Calculated properties

| Compound | Space group | Functional | net magnetization [μB/atom] | measured |
|---|---|---|---|---|
| cubic As$_4$Mg$_4$Pd$_5$ | P$\bar{4}$3m | DFT (r2SCAN) | 0.00 | - |
| trigonal AlB$_2$Be$_2$ | P$\bar{3}$m1 | DFT (r2SCAN) | 0.00 | - |
| hexagonal Cd$_3$Pd$_2$PtRa$_3$ | P$\bar{6}$2m | DFT (r2SCAN) | 0.00 | - |
| orthorhombic SSe$_2$Tl$_2$ | Cmc2$_1$ | r2SCAN+rVV10 | 0.00 | - |
| cubic CuPt$_3$Sc$_2$Zr$_2$ | Pn$\bar{3}$m | DFT (r2SCAN) | 0.00 | - |
| monoclinic CdLiO$_3$Tl | C2/m | DFT (r2SCAN) | 0.00 | - |
| trigonal CuLuSe$_2$ | P3m1 | hybrid DFT (HSE06) | 0.00 | - |
| monoclinic I$_4$PbSn | P2/m | rev-vdW-DF2 | 0.00 | - |
| cubic ordered CuTe$_{0.25}$S$_{0.75}$ | P$\bar{4}$3m | r2SCAN+rVV10 | 0.00 | - |
| monoclinic Br$_2$La$_2$Si | P2$_1$/m | DFT-PBEsol | 0.00 | - |
| hexagonal BaK$_3$SbTe | P$\bar{6}$m2 | r2SCAN+rVV10 | 0.00 | - |
| L12 MnPt$_3$ | - | DFT (r2SCAN) | 1.14 | saturation moment per atom 1.01 μB (Cu3Au type, 0 K, ordered state) |
| orthorhombic KPb$_2$ | Imma | DFT-PBEsol | 0.00 | - |
| trigonal O$_3$PdTl$_6$ | P$\bar{3}$1m | hybrid DFT (HSE06) | 0.00 | - |
| LaCuAsI | P-3m1 | DFT (r2SCAN) | 0.00 | - |
| monoclinic Br$_4$In$_2$Zn | P2$_1$ | r2SCAN+rVV10 | 0.00 | - |